According to DFT-r2SCAN, Hg2SiO4 (space group Pnma) has a volume of 16.1 Å³/atom.